First-principles data

GdBi18Sb5Se36 (Pm) / r2SCAN+rVV10 / formation energy -0.45 eV/atom
Sr2NiIr (R3m) / r2SCAN+rVV10 / formation energy -0.17 eV/atom
P3O6N (P-62c) / r2SCAN / formation energy -1.76 eV/atom
YAl4N5 (P63mc) / r2SCAN / formation energy -1.51 eV/atom
CaAl2SiO6 (P-1) / r2SCAN / formation energy -3.29 eV/atom [expt.: CaAl2SiO6 (clinopyroxene, C2/c): formation enthalpy = -3307 kJ/mol (298 K)]
Be2MnN2 (P-3m1) / r2SCAN / formation energy -0.87 eV/atom
BeSc2S4 (Pnma) / r2SCAN / formation energy -1.89 eV/atom
Ti5TaPd8 (P4/mmm) / r2SCAN / formation energy -0.55 eV/atom
Li2HgSiTe4 (I-42m) / r2SCAN+rVV10 / formation energy -0.51 eV/atom
YMgReN4 (P4122) / HSEsol / formation energy -0.78 eV/atom
TlY2BiO7 (P21/c) / r2SCAN / formation energy -2.25 eV/atom
Ba2TiS4 (Pnma) / r2SCAN / formation energy -2.12 eV/atom
K3Sr5Ge4Ta4O24 (P-6m2) / r2SCAN / formation energy -2.71 eV/atom
BaSm2WON4 (I4/mcm) / r2SCAN / formation energy -1.76 eV/atom
CsSbSe2 (C2/c) / r2SCAN / formation energy -0.83 eV/atom
Li2Ni6O7 (Fm-3m) / r2SCAN / formation energy -1.24 eV/atom